[ωB97X-D3(BJ)] gaseous Rh(Me-amd)2⁺, singlet, cation of: bis(N,N'-dimethylacetamidinato)rhodium (remark: a ground state's spin is unsure): minimum Rh–N distance between central atom and ligand = 1.943 angstrom, maximum Rh–N distance (central atom to ligand) = 2.031 angstrom, smallest ∠(N–Rh–N) = 65 deg, maximum N–Rh–N valence angle = 179 deg
[DFT-r2SCAN] interstitial H in a stack of amorphous ZrO2 between TiN(001) electrodes, 1.8 Å from the electrode's outer plane at interface 1, 8.6×10¹³ per cm² (remark: one site in one model; the oxide holds a little charge at the Fermi level; only its sign was checked against measurements): electron Schottky barrier shift (positive if the effective work function rises) = -0.09 eV
[DFT-PBEsol] cubic Cu [Fm-3m], close-packed B-type step (triangular microfacet) on the (111) surface, unreconstructed, one layer high, from the vicinal (331) surface with terraces 5.1 Å wide (remark: the same calculation in r2SCAN+rVV10 missed its lab check): energy to form one repeat length of step edge = 316 meV, formation energy per unit length of step edge = 125.2 meV/Å
[r2SCAN+rVV10] wz-Al0.75Sc0.25N with a cation-site Ga concentration of 16.7%, (0001) film at -3% biaxial strain, one quasi-random Al28Sc12Ga8N48 cell, uniform polarization reversal through the layered hexagonal structure (remark: not checked against measurements): ferroelectric switching barrier = 572.1 meV per formula unit, energy difference between the reversed and initial states at fixed dopant positions = 4.7 meV per formula unit
[ωB97X-D3(BJ)] gaseous CF3CF2CHF2⁺, doublet, cation of: 1,1,1,2,2,3,3-heptafluoropropane: lowest F Hirshfeld atomic charge = -0.03 e, highest Hirshfeld charge on any F atom = 0.06 e, Hirshfeld charge summed over the atoms of the CH moiety = 0.40 e, algebraically smallest Hirshfeld (stockholder) charge on an individual C atom not attached to H = 0.20 e, max q_Hirshfeld(C not bonded to H) = 0.24 e, minimum stockholder (Hirshfeld) spin population at an individual F atom = 0.00
[rev-vdW-DF2 on r2SCAN+rVV10 geometries] amorphous Si28B6P4O75 (BPSG, 3 B : 2 P : 14 Si), reaction Si-O + HF → Si-F + H-O of one molecule with one Si-O bond, lowest found in a search over such bonds (remark: barely checked against measurements; the glass is a bond-switching model; probably about 0.2 eV too low, to judge by coupled cluster on molecules): E(TS) − E(free molecule) − E(empty glass) = 0.62 eV
[r2SCAN ΔSCF on r2SCAN+rVV10 geometries] (101) face of alpha-cristobalite SiO2 carrying 4.9 hydroxyls per square nanometre as single silanols, N atom (in C7H20HfN3; bonded to H, C and Hf; accepting an H bond from O) of the adsorbed product of the step O-Hf(NEtMe)3* + MeNH2 → O-Hf(NHMe)(NEtMe)2* + HNEtMe (earlier: Hf(NEtMe)4 binds at O-H and loses NEtMe as HNEtMe), coverage 0.61 per nm² (remark: its lab check passed, but had no case like this; the product may have lower forms): binding energy Eb of the nitrogen 1s level with respect to the vacuum level of the surface without adsorbates (calibrated to one measured line) = 403.31 eV
[DFT-r2SCAN] In2O3 with an amorphous structure, O atom (bonded to 4 In; 3.98 Å from the defect) at an O vacancy holding two H (charge +2; as one H on metal and a hydroxyl; the missing O was bonded to 4 In; nearest metals In at 1.9 Å, In at 2.2 Å, In at 2.3 Å, In at 2.5 Å and In at 3.7 Å) (remark: such values missed their lab check; a learned potential made the glass): nuclear quadrupole coupling constant C_Q of ¹⁷O = 2.02 MHz, quadrupole asymmetry parameter η = 0.24
[scalar-relativistic r2SCAN] isolated neutral Xe–Cs diatomic system, lowest electronic state found, positive if the Cs end is positive: dipole moment at a separation of 2.4 Å = 0.57 D, dipole moment at a separation of 2.6 Å = 0.00 D, dipole moment at a separation of 2.8 Å = -0.67 D, dipole moment at a separation of 3 Å = -1.24 D, dipole moment at a separation of 3.25 Å = -1.69 D, dipole moment at a separation of 3.5 Å = -1.88 D
[PBEsol (partly with r2SCAN force constants) + T-matrix and Boltzmann transport] 4H-SiC, Ti dopant on a Si site (Ti_{Si}), 4H polytype, quasi-cubic (k) Si site, neutral, 1e20 defects/cm³ (remark: the same calculation in r2SCAN missed its lab check; from a small supercell, whose images affect the defect strongly): average rate of phonon scattering by defects at 2 THz = 0.27 ns⁻¹, average rate of phonon scattering by defects at 3 THz = 1.6 ns⁻¹, average rate of phonon scattering by defects at 4 THz = 7.2 ns⁻¹, average rate of phonon scattering by defects at 6 THz = 170 ns⁻¹, average rate of phonon scattering by defects at 8 THz = 98 ns⁻¹, average rate of phonon scattering by defects at 12 THz = 54 ns⁻¹
[harmonic transition-state theory on r2SCAN+rVV10//rev-vdW-DF2] elementary step AlBr2* + * → AlBr* + Br* on W(110) (remark: the same calculation in rev-vdW-DF2 missed its lab check on barriers; a bond is so stretched that an adsorbate may be little more than its pieces; the barrier may be far too high, as the path may not begin at the reactant's lowest pose; the path may not begin at the reactant's pose; the saddle is mainly another motion than the bond's breaking): 200 °C forward rate constant, log10(k/s⁻¹) = 6.9, 300 °C forward rate constant, log10(k/s⁻¹) = 7.8, 400 °C forward rate constant, log10(k/s⁻¹) = 8.5
[PBEsol + Boltzmann transport with a constant mean free path] L12 MgAg3 [Pm-3m], r2SCAN structure (remark: not checked against measurements): three-axis average of the transverse orbital MR at a field-mean free path product of 100 T nm = 2.4 %, three-axis average of the transverse orbital MR at a field-mean free path product of 1000 T nm = 40 %, orbital magnetoresistance with field parallel to current (average of three axes, B times mean free path = 100 T nm) = 1.0 %, orbital magnetoresistance with field parallel to current (average of three axes, B times mean free path = 1000 T nm) = 14 %
[PBEsol ΔSCF on HSE06 geometries] Hf0.5Zr0.5O2/SiO2 gate stack on Si(001), O atom (bonded to 1 Si at 1.62 Å and 2 Hf at 2.08 to 2.28 Å; 0.5 Å into the amorphous SiO2 from the SiO2/Hf0.5Zr0.5O2 interface nearest the channel's lower face) in a stack (remark: atoms' shifts narrowly missed their lab check; one small model of the interface): O 1s core-level shift (CLS) from the average BE inside the amorphous SiO2 covering the channel's upper face = -0.21 eV, ΔE_init(O 1s) relative to the mean binding energy inside the a-SiO2 on the channel's upper face = 0.41 eV, core-hole relaxation part of the O 1s chemical shift with respect to the interior average of the amorphous SiO2 on the channel's upper surface = -0.62 eV
[PBE0-D3(BJ)] gaseous HfCl4(AsH3): shortest center-to-ligand Hf-Cl distance = 2.318 angstrom, longest Hf-Cl bond length, centre to ligand = 2.332 angstrom, interatomic distance between the central hafnium atom and the arsenic atom of the ligand = 2.972 angstrom, IAO partial charge of the central Hf atom = 1.15 e, atoms-in-molecules (AIM) charge of the central Hf atom = 2.42 e
[r2SCAN+rVV10] isolated MgO(100) slab of 8 cation planes built from the B1 (Fm-3m) phase, 2×2 cell, with 1 × (O replaced by 2 Cl) on each face per 35 Å² cell (remark: not checked against measurements): in-plane surface stress τ in the direction of the 5.92 Å cell vector (positive in tension) = 1.07 N/m, surface stress perpendicular to the 5.92 Å cell edge (tensile positive) = 1.07 N/m, absolute value of the shear surface stress τxy with x parallel to the 5.92 Å lattice vector = 0.00 N/m
[ωB97M-V/SMD//B3LYP-D4] fourth transition state in the aqueous cleavage of the Hf-O bond of Hf(OH)3-OHf(OH)3 (a cluster model of HfO2) by two HF, 3 further explicit waters, etchant at 1 mol/L, its parts already together, a path on which the metal first binds the new group; at this point: Hf-O breaks: WBI of the Hf–O bond to the leaving group = 0.06, intrinsic atomic orbital (IAO) charge on the Hf center = 1.85 e, IAO charge q(O) of the leaving atom = -0.69 e
[ωB97M-V/SMD//B3LYP-D4] aqueous reaction Si(OH)3-NHSiH3 + HF + HCl (Si–N cleavage, silicon nitride cluster model), 3 further explicit waters, etchant at 1 mol/L, its parts already together, associative path (remark: this method missed its lab check): electronic energy change on forming the reactant complex from the isolated reactants = -61.6 kJ/mol, electronic energy of the first saddle point (Si–F bond making with H transfer) relative to the separated-reactant asymptote = -53.3 kJ/mol, ΔE_elec of the intermediate (adduct) vs. separated reactants = -116.0 kJ/mol, electronic energy of the second saddle point (Si-N breaking) relative to the separated-reactant asymptote = -89.8 kJ/mol, electronic energy of the post-reactive complex measured from the reactants at infinite separation = -150.2 kJ/mol
[HISS] interstitial O2 molecule in 10:1:1 amorphous In-Ga-Zn oxide (ratio In:Ga:Zn), at a site beside a void where it rests at charge 0 as a triplet O2 molecule, with O bonded to In at 2.54 Å, and O bonded to Zn at 2.39 Å (remark: a learned potential made the glass; not checked against measurements, and a related check on crystals missed; one site in one model): defect correlation energy U_eff = 0.62 eV
[DFT-r2SCAN] a-In–Ga–Zn–O with cation ratio In:Ga:Zn = 2:1:1, O atom (bonded to 3 In and 1 Ga; 2.55 Å from the defect) at interstitial H (charge +1; as a hydroxyl; nearest metals In at 2.4 Å, In at 2.5 Å, Ga at 2.6 Å, In at 2.8 Å and In at 3.0 Å) (remark: such values missed their lab check; a learned potential made the glass): nuclear quadrupole coupling constant C_Q of ¹⁷O = 1.76 MHz, quadrupole asymmetry parameter η = 0.80
[PBEsol + Landauer transport] Si substituting for Ti at the (131) twin boundary in C54 TiSi2, 2.74 solute atoms per nm², with a the shortest axis and c the longest (remark: the same calculation in r2SCAN missed its lab check on pure metals' clean boundaries; may not be converged): excess specific resistance relative to the clean boundary = -0.11 fΩ m², ASR (area-specific resistance) = 1.81 fΩ m², R̄ = 53.0 %, Landauer G/A = 0.2930 ×10¹⁵ S/m²
[r2SCAN+rVV10] isolated slab of 3 cation layers cleaved from bulk rutile SnO2 (P42/mnm) along the (100) plane, bare (remark: not checked against measurements): effective coordination number in cation layer 1 from the surface, averaged over both faces = 4.9, effective coordination number in cation layer 2 from the surface, averaged over both faces = 6.0
[CCSD(T)//PBE0-D3(BJ)] gas-phase reaction AgCp + H2O → Ag(OH) + CpH (remark: not checked against measurements): 298 K reaction enthalpy = 69.4 kJ/mol
[RPBE//rev-vdW-DF2] C6H6_ads on ruthenium (0001) (remark: the same calculation in rev-vdW-DF2 missed its lab check on binding energies): harmonic-oscillator adsorption free energy at 10 Pa, 200 °C = 0.53 eV, harmonic-oscillator adsorption free energy at 10 Pa, 300 °C = 0.78 eV, harmonic-oscillator adsorption free energy at 10 Pa, 400 °C = 1.03 eV
[r2SCAN on HSE06 geometries] InGaZnO4 [P2/m], Si on Ga's site next to a vacancy of Zn, Ga and Zn ordered in rows, charge 0, spin 1/2, about C1 symmetry, nucleus: In with 6 O at 2.10 to 2.28 Å, 4.59 Å from the atom with the most spin (remark: this charge is never the stable one): e²Qq/h of ¹¹⁵In = 214 MHz, N↑ − N↓ in the atom's Voronoi cell = 0.000 electrons
[DFT-PBEsol] Ti at the Σ11 STGB (boundary plane (113), tilt axis [1-10]) in fcc Rh, 1.19 solute atoms per nm² (remark: the same calculation in r2SCAN missed its lab check): segregation energy at the most stable site, relative to the most stable site in bulk Rh (negative = bound) = -0.06 eV
[DFT-r2SCAN] interstitial O in amorphous In-Ga-Zn-O with an In:Ga:Zn atomic ratio of 1:3:2, at a site where it rests at charge 0 as a peroxide ion, with O bonded to Ga at 1.87 Å, Zn at 2.06 Å, Zn at 2.44 Å, and O bonded to Zn at 1.94 Å, Zn at 1.99 Å, Fermi level at the conduction band minimum, against ½O2 (remark: a learned potential made the glass; not checked against measurements, and a related check on crystals missed; one site in one model): formation energy in charge state 0 = 0.90 eV, formation energy in charge state -2 = -0.91 eV
[rev-vdW-DF2] C substituting for one Al atom at a depth of 5.3 Å in Al-terminated Al3Ta(110), C relaxes off the site (remark: this method missed its lab check on pure metals): C-on-Al formation energy E_form (chemical potentials: gas-phase CH4 − 2 H2 for C, elemental solid for Al) = 3.75 eV
[ωB97M-V//ωB97X-D3(BJ)] gaseous ReO(OH), name: hydroxooxorhenium (remark: not checked against measurements): vertical ionization potential = 8.63 eV, adiabatic ionisation energy = 8.56 eV, vertical electron affinity (VEA) = 1.45 eV, AEA = 1.68 eV, E(neutral) − E(anion) at the anion's equilibrium geometry = 1.89 eV
[HSE06-D3(BJ)//r2SCAN+rVV10] slab of Si(100)-(2×1) with one NH2 and one H bonded to every dimer, NH2 lining one side of the row and H the other, etch step (*Si)2(*SiH)Si(NH2) + HF(g) → (*Si)2SiF(NH2) + *SiH2 (HF breaking the Si-Si dimer bond), 1.18 nm² cell (remark: not checked against measurements): adsorption energy ΔE_ads of the unreacted species (more negative = more strongly bound) = -0.75 eV, reaction energy from separated reactants to product = -1.38 eV
[DFT-r2SCAN] wurtzite-type GaN with zinc substituted on 4.17% and zirconium on 4.17% of the cation sites, stress-free, one quasi-random Ga44Zn2Zr2N48 cell (remark: not checked against measurements): c-axis longitudinal speed of sound under open-circuit conditions = 7.85 km/s
[PBEsol + transition-state theory with r2SCAN vibrations] PdSi [Pnma], stoichiometric crystal (remark: the same calculation in r2SCAN missed its lab check on diffusion in compounds; a lower path may exist): local Arrhenius slope at 300 °C, as an activation energy, of the net-transport (not tracer) diffusivity of Pd in the b direction = 2.53 eV, lg D of Pd parallel to b at 100 °C, mass-transport diffusivity rather than tracer diffusivity, D in cm² s⁻¹ = -35.8, lg D of Pd parallel to b at 300 °C, mass-transport diffusivity rather than tracer diffusivity, D in cm² s⁻¹ = -23.9, lg D of Pd parallel to b at 400 °C, mass-transport diffusivity rather than tracer diffusivity, D in cm² s⁻¹ = -20.6
[r2SCAN+rVV10//rev-vdW-DF2] the reaction SiH4* → SiH3* + H* on Ni/Si-terminated NiSi(111) precovered with 1.9 (Cp) per nm², 1.54 nm² cell (remark: the same calculation in rev-vdW-DF2 missed its lab check on clean surfaces' barriers; the surface itself rearranges; the top lies below the separated reactants or products): forward activation barrier from the adsorbed reactant = -0.24 eV, reverse activation barrier from the separately adsorbed products = 1.20 eV, saddle-point energy with respect to the gaseous reactant = -0.48 eV